With vdW-DF2, we obtain for a manganese-for-titanium substitution in cubic Ti2MgO4 (25% Mn) a DOS near E_F (about ±0.4 eV) of 0.435 states/eV per atom, a spin polarization near the Fermi level of 27.10 %, a net spin magnetisation per cell of 6.25 Bohr magnetons and a largest atomic spin magnetic moment of 4.262 Bohr magnetons.
Calculations on the (111) surface of L12 AgCu3 (space group Pm-3m) (4.3 Å film) with GGA-PBEsol yield a surface energy per unit area of 1.37 J/m^2.
With HSE, we obtain for the (010) surface of CsVSSe2 (space group P-1) (13.1 Å film) an ionisation energy of 4.42 eV.
Calculations on Ti2CrRh (space group P4/mmm) with HSE12 yield a DOS near E_F (about ±0.2 eV) of 0.592 states/eV per atom and a ⟨v_F⟩ of 4.135 10⁵ m/s.
With HSE, we obtain for a hafnium-for-vanadium substitution in tetragonal W2VB2 (space group P4/mbm, tetragonal) (1 in 6) a substitutional energy of 1.84 eV.
Calculations on the (10-10) facet of trigonal TiTl2LiCl6 (space group P-3m1, trigonal) (11.9 Å film) with HSE yield a largest atomic spin magnetic moment of 0.856 Bohr magnetons.
Calculations on the (110) surface of Ta3Mo3C4 (space group P4mm) (6.6 Å film) with r²SCAN yield a nearest-neighbor distance averaged over all atoms of 2.092 Å, a geometric slab thickness excluding atomic radii of 4.684 Å and a shortest interatomic distance of 1.991 Å.
Calculations on tetragonal Zn2Hg2CdSe5 (space group I-4m2, tetragonal) with HISS yield a CBM effective mass of 0.09 m_0.
With rev-vdW-DF2, we obtain for the (001) facet of orthorhombic MgCaS2 (space group Cmcm, orthorhombic) (8.2 Å film) an electron affinity χ of 2.42 eV.
With GGA-PBEsol, we obtain for a neutral nickel vacancy (14-fold site) in tetragonal Ni6SrP2 (space group P4/mmm, tetragonal) (36-atom cell) (remark: doubtful) a net spin magnetisation per cell of 0.000 Bohr magnetons.
With r²SCAN, we obtain for the (110) surface of Zr3Au (space group P4/mmm) (6.8 Å film) a DOS near E_F (about ±0.2 eV) of 1.305 states/eV per atom.
Calculations on a cadmium-for-tungsten substitution in hP12-WB2 (space group P63/mmc, hexagonal) (1 in 16) with PET-OMAD-S (machine-learned potential) yield a substitutional energy of 3.93 eV.
Calculations on a tin-for-indium substitution in trigonal In3RhLa3Si2 (space group P31m, trigonal) (1 in 9) with r²SCAN yield a substitutional energy of 0.17 eV.
With AM05, we obtain for an iron-for-titanium substitution in NiAs-type TiSe (1 in 18) a DOS near E_F (about ±0.4 eV) of 0.915 states/eV per atom, a spin polarization near the Fermi level of -4.11 %, a net spin magnetisation per cell of 2.021 Bohr magnetons and a largest atomic spin magnetic moment of 2.679 Bohr magnetons.
Calculations on a silver-for-iridium substitution in tetragonal CuIr4 (space group I4/m, tetragonal) (25% Ag) with r²SCAN yield a cell parameter along the c axis of 3.828 Å, a mean dopant-site bond length (CN = 12) of 2.735 Å and a change in average atomic volume of 3.513 %.
Calculations on a neutral palladium interstitial in hexagonal InPd (space group P6/mmm, hexagonal) (36-atom cell, In-rich) with PET-OMat-S (machine-learned potential) yield an E_f of 1.17 eV.
With r²SCAN, we obtain for a neutral hydrogen interstitial defect in hexagonal Mg5Sr (space group P6/mmm, hexagonal) (72-atom cell) a largest displacement magnitude among host-lattice atoms of 0.222 Å.
Calculations on a sheet of Ta3WSe8 (space group Cm) (2 layers) with rVV10 yield an E_vac − E_F of 5.44 eV.
With rev-vdW-DF2, we obtain for the (110) facet of tetragonal CuPdHf2 (space group P4/mmm, tetragonal) (9.2 Å film) a DOS near E_F (about ±0.2 eV) of 1.095 states/eV per atom.
Calculations on rhombohedral YLi2O6I (space group R-3, rhombohedral) with HSE yield a computed largest E_g near the Fermi energy of 4.932 eV and a computed energy of the lowest unoccupied state relative to the highest occupied state of 4.932 eV.
With r2SCAN+D3(BJ), we obtain for triclinic Ga4In4Se7Te (space group P1, triclinic) a computed largest E_g near the Fermi energy of 0.850 eV and a computed energy of the lowest unoccupied state relative to the highest occupied state of 0.850 eV.
Calculations on monoclinic Sn3Bi2LaO6Br3 (space group Cm, monoclinic) with GGA-PBEsol yield a computed band gap of 1.39 eV.
With r²SCAN, we obtain for the (010) facet of monoclinic CuHf2Ge (space group P21/m, monoclinic) (11.2 Å film) an E_vac − E_F of 3.74 eV.
With r²SCAN, we obtain for the (010) surface of Ti2AgAl3 (space group Cmmm) (18.6 Å film) a nearest-neighbor distance averaged over all atoms of 2.784 Å, a geometric slab thickness excluding atomic radii of 16.60 Å and a shortest interatomic distance of 2.784 Å.
Calculations on a neutral Si vacancy in BaGa2Si2 (space group Cmcm) (30-atom cell, from the pure elements) with GGA-PBEsol yield an E_f of 1.38 eV.
Calculations on a vanadium-for-tantalum substitution in rhombohedral W2Ta2O11 (space group R-3m, rhombohedral) (1 in 4) with r2SCAN+D3(BJ) yield a cell parameter a of 5.580 Å, a cell parameter along the c axis of 25.07 Å, a mean dopant-site bond length (CN = 6) of 1.867 Å and a change in average atomic volume of -2.684 %.
With WC, we obtain for a neutral fluorine interstitial in orthorhombic Sc2CsF7 (space group Cmmm, orthorhombic) (30-atom cell) a net spin magnetisation per cell of 1 Bohr magnetons and a largest atomic spin magnetic moment of 0.483 Bohr magnetons.
With r²SCAN, we obtain for a neutral silver vacancy in tetragonal AgRuSc4 (space group P4/mmm, tetragonal) (24-atom cell, from the pure elements) an E_f of 1.44 eV.
With HSE, we obtain for AgSnAsTe3 (space group P21/m) a ΔH_f of -0.09 eV/atom.
With r2SCAN+rVV10, we obtain for monoclinic Ni3PdCo2 (space group C2/m, monoclinic) a computed band gap of 0.00 eV.
Calculations on triclinic Pt3La3Ge (space group P-1, triclinic) with r2SCAN+SOC yield a DOS near E_F (about ±0.4 eV) of 0.695 states/eV per atom.
Calculations on trigonal Ga2LaSi2 (space group P-3m1, trigonal) with r2SCAN+SOC yield a DOS near E_F (about ±0.2 eV) of 0.359 states/eV per atom.